Calculated properties

According to r2SCAN molecular dynamics, the recoil ejection of Mo from the surface of clean Mo(100) surface after addition of 10.1 N/nm² (Mo launched straight out along the surface normal, 9×Mo-Mo + 4×Mo-N bonds, 0.25 Å under the highest atom, A = 0.79 nm², T = 0 K) (remark: not checked against measurements) has an outward kinetic energy left to the Mo once it has escaped (estimated after a recoil of 7.634 eV) of 0.23 eV and an outward kinetic energy left to the Mo once it has escaped (estimated after a recoil of 10.94 eV) of 3.49 eV.